r2SCAN run on K2MgPuO6 (space group Fm-3m, No. 225) finished: enthalpy of formation = -2.23 eV atom⁻¹
r2SCAN run on Ti3AuC (space group Pm-3m, No. 221) finished: enthalpy of formation = -0.72 eV atom⁻¹
r2SCAN run on Ta2WRh (space group P4/mmm, No. 123) finished: enthalpy of formation = -0.30 eV atom⁻¹
r2SCAN run on Zn2Ga3Sn (space group Cmcm, No. 63) finished: enthalpy of formation = 0.13 eV atom⁻¹
r2SCAN+U run on iron iodine boracite (space group F-43c, No. 219) finished: enthalpy of formation = -2.33 eV atom⁻¹
r2SCAN run on NbVRh6 (space group P4/mmm) finished: enthalpy of formation = -0.49 eV atom⁻¹
r2SCAN run on KGdCu2F8 (space group I422, No. 97) finished: enthalpy of formation = -2.90 eV atom⁻¹
r2SCAN run on YAuSe2 (space group Pc, No. 7) finished: enthalpy of formation = -1.30 eV atom⁻¹
r2SCAN run on Sr2FeGa3 (space group P63/mmc) finished: enthalpy of formation = -0.28 eV atom⁻¹
r2SCAN run on Pd6Cu2Sb (space group C2/m, No. 12) finished: enthalpy of formation = -0.19 eV atom⁻¹
r2SCAN run on MgTi4(PO4)6 (space group R-3) finished: enthalpy of formation = -2.80 eV atom⁻¹
r2SCAN+U+rVV10 run on NaCuCl3 (space group P-1) finished: enthalpy of formation = -1.25 eV atom⁻¹
r2SCAN run on Ca10Ge6F (space group I-42m) finished: enthalpy of formation = -1.04 eV atom⁻¹
r2SCAN+U run on Fr2LiMnO4 (space group Cmc2_1, No. 36) finished: enthalpy of formation = -1.84 eV atom⁻¹
r2SCAN run on RhPt2Ga8 (space group C2/m, No. 12) finished: enthalpy of formation = -0.42 eV atom⁻¹
r2SCAN run on Eu2Sn (space group P6_3/mmc, No. 194) finished: enthalpy of formation = -0.74 eV atom⁻¹